{"formula": "gallium phosphide", "case": "Mn_{Ga} center, total spin moment of 4 μB in the 0 charge state and 5 μB in the -1 charge state", "xc": "hybrid DFT (HSE06)", "remark": "such barriers missed their lab check, and real ones can be far lower", "Marcus barrier height for hole trapping at the defect with charge -1 [eV]": 0.08}
{"formula": "alpha-quartz silica", "sg": "P3₂21", "case": "Ag_{Si} center, total spin moment of 1 μB in the 0 charge state and 0 μB in the -1 charge state", "xc": "DFT (r2SCAN)", "remark": "a lower electronic state was found; such barriers missed their lab check, and real ones can be far lower", "Marcus barrier height for hole trapping at the defect with charge -1 [eV]": 0.19}
{"formula": "m-hafnium oxide", "case": "nearest-neighbor N_{O}–V_{O} pair, at O sites with 3 Hf neighbors (average 2.08 Å) and 3 Hf neighbors (average 2.08 Å), spin moment 0 μB in the +3 charge state and 1 μB in the +2 charge state, with the +3 charge state in a metastable structure", "xc": "DD-r²SCAN", "remark": "a lower electronic state was found; one charge is never the lowest (negative U); the carrier changes its orbital on the way; one vibration describes it poorly; such barriers missed their lab check, and real ones can be far lower", "Marcus activation energy for electron capture by the defect in charge state +3 [eV]": 0.34}
{"formula": "gallium nitride", "case": "nearest-neighbor S_{N}–V_{Ga} pair, total spin moment of 2 μB in the 0 charge state and 1 μB in the -1 charge state", "xc": "DFT (r2SCAN)", "remark": "such barriers missed their lab check, and real ones can be far lower", "Marcus activation energy for electron capture by the defect in charge state 0 [eV]": 0.53}
{"formula": "diamond cubic Si", "sg": "Fd-3m", "case": "Cd on Si's site, net spin 2 μB at charge 0 and 1 μB at charge -1", "xc": "DFT (r2SCAN)", "remark": "the spin is unsure; the carrier changes its orbital on the way; such barriers missed their lab check, and real ones can be far lower", "Marcus activation energy for electron capture by the defect in charge state 0 [eV]": 0.56, "Marcus barrier height for hole trapping at the defect with charge -1 [eV]": 0.33}
{"formula": "bixbyite In2O3", "sg": "Ia-3", "case": "Zn on In's site next to a vacancy of In, on the In site with 6 O neighbours at a mean 2.18 Å and the In site with 6 O neighbours at a mean 2.19 Å, net spin 3 μB at charge +1 and 2 μB at charge 0", "xc": "HISS", "remark": "the same atoms are lower as another defect; the spin is unsure; the host also self-traps holes; such barriers missed their lab check, and real ones can be far lower", "Marcus barrier height for hole trapping at the defect with charge 0 [eV]": 0.00}
{"formula": "bixbyite yttrium oxide", "case": "Co_{Y} center, Y site in a shell of 6 O, mean radius 2.28 Å, charge states 0 and -1 with net moments of 4 μB and 3 μB respectively", "xc": "DFT (r2SCAN)", "remark": "the carrier changes its orbital on the way; a real capture probably passes through an excited state; the host also self-traps holes; such barriers missed their lab check, and real ones can be far lower", "Marcus barrier height for hole trapping at the defect with charge -1 [eV]": 0.15}
{"formula": "4H-silicon carbide", "case": "nearest-neighbor Sc_{Si}–V_{Si} pair, Si(k) and Si(k) sites, total magnetization 1 μ_B (q = 0) and 2 μ_B (q = -1)", "xc": "HISS", "remark": "the same atoms are lower as another defect; the spin is unsure; may be a broken-symmetry spin state; such barriers missed their lab check, and real ones can be far lower", "Marcus activation energy for electron capture by the defect in charge state 0 [eV]": 1.32, "Marcus barrier height for hole trapping at the defect with charge -1 [eV]": 0.43}
{"formula": "monoclinic zirconia", "sg": "P2₁/c", "case": "Ba_{Zr} center, total spin moment of 0 μB in the 0 charge state and 1 μB in the -1 charge state", "xc": "HISS", "remark": "a lower electronic state was found; one charge is never the lowest (negative U); the host also self-traps holes; from an extrapolated curve; such barriers missed their lab check, and real ones can be far lower", "Marcus barrier height for hole trapping at the defect with charge -1 [eV]": 0.11}